Calculated properties

crystal, theory, remark, result
an O vacancy holding two H in amorphous In-Ga-Zn oxide (In:Ga:Zn = 1:3:2), HSE, a learned potential made the glass; not checked against measurements, "standard deviation over sites of the reaction energy per H for filling the vacancy from H2 gas, charge state 0 empty and 0 filled, Fermi level at the CBM 0.08 eV; standard deviation over sites of the reaction energy per H for filling the vacancy from H2 gas, charge state +2 empty and 0 filled, Fermi level at the CBM 0.31 eV"
"single H atom trapped in an O vacancy in amorphous InGaZnO4, cooled at 3 K/ps", HSE, a learned potential made the glass; not checked against measurements, "standard deviation over sites of the reaction energy per H for filling the vacancy from H2 gas, charge state 0 empty and +1 filled, Fermi level at the CBM 0.38 eV; standard deviation over sites of the reaction energy per H for filling the vacancy from H2 gas, charge state +2 empty and +1 filled, Fermi level at the CBM 0.62 eV"
an O vacancy holding two H in amorphous In-Zn oxide (In:Zn = 1:3), HSE06 (relaxed in HSE06), a learned potential made the glass; not checked against measurements, "standard deviation over sites of the reaction energy per H for filling the vacancy from H2 gas, charge state 0 empty and 0 filled, Fermi level at the CBM 0.24 eV; standard deviation over sites of the reaction energy per H for filling the vacancy from H2 gas, charge state +2 empty and 0 filled, Fermi level at the CBM 0.34 eV"
O vacancy occupied by two H in amorphous In-Ga-Zn oxide with In:Ga:Zn = 3:2:1, HSE06 (relaxed in HSE06), a learned potential made the glass; not checked against measurements, "standard deviation over sites of the reaction energy per H for filling the vacancy from H2 gas, charge state 0 empty and 0 filled, Fermi level at the CBM 0.24 eV; standard deviation over sites of the reaction energy per H for filling the vacancy from H2 gas, charge state +2 empty and 0 filled, Fermi level at the CBM 0.28 eV"
an O vacancy holding two H in amorphous In-Ga oxide (In:Ga = 3:1), HSE, a learned potential made the glass; not checked against measurements, "standard deviation over sites of the reaction energy per H for filling the vacancy from H2 gas, charge state 0 empty and 0 filled, Fermi level at the CBM 0.09 eV; standard deviation over sites of the reaction energy per H for filling the vacancy from H2 gas, charge state +2 empty and 0 filled, Fermi level at the CBM 0.33 eV"
O vacancy holding one H in amorphous In-Zn oxide (In:Zn = 1:2), DD-PBE0, a learned potential made the glass; not checked against measurements, "standard deviation over sites of the reaction energy per H for filling the vacancy from H2 gas, charge state 0 empty and +1 filled, Fermi level at the CBM 0.36 eV; standard deviation over sites of the reaction energy per H for filling the vacancy from H2 gas, charge state +2 empty and +1 filled, Fermi level at the CBM 0.42 eV"
O vacancy holding one H in amorphous In-Zn oxide (In:Zn = 2:1), DD-PBE0, a learned potential made the glass; not checked against measurements, "standard deviation over sites of the reaction energy per H for filling the vacancy from H2 gas, charge state 0 empty and +1 filled, Fermi level at the CBM 0.47 eV; standard deviation over sites of the reaction energy per H for filling the vacancy from H2 gas, charge state +2 empty and +1 filled, Fermi level at the CBM 0.51 eV"
an O vacancy holding one H in amorphous In-Zn oxide (In:Zn = 5:1), HISS, a learned potential made the glass; not checked against measurements, "standard deviation over sites of the reaction energy per H for filling the vacancy from H2 gas, charge state +2 empty and +1 filled, Fermi level at the CBM 0.50 eV; standard deviation over sites of the reaction energy per H for filling the vacancy from H2 gas, charge state 0 empty and +1 filled, Fermi level at the CBM 0.67 eV"
an O vacancy holding two H in amorphous In-Ga-Zn oxide (In:Ga:Zn = 4:2:3), HSE06 (relaxed in HSE06), a learned potential made the glass; not checked against measurements, "standard deviation over sites of the reaction energy per H for filling the vacancy from H2 gas, charge state 0 empty and 0 filled, Fermi level at the CBM 0.11 eV; standard deviation over sites of the reaction energy per H for filling the vacancy from H2 gas, charge state +2 empty and 0 filled, Fermi level at the CBM 0.17 eV"
an O vacancy holding one H in amorphous Ga-Zn oxide (Ga:Zn = 5:1), HSE, a learned potential made the glass; not checked against measurements, "standard deviation over sites of the reaction energy per H for filling the vacancy from H2 gas, charge state 0 empty and +1 filled, Fermi level at the CBM 0.46 eV; standard deviation over sites of the reaction energy per H for filling the vacancy from H2 gas, charge state +2 empty and +1 filled, Fermi level at the CBM 0.62 eV"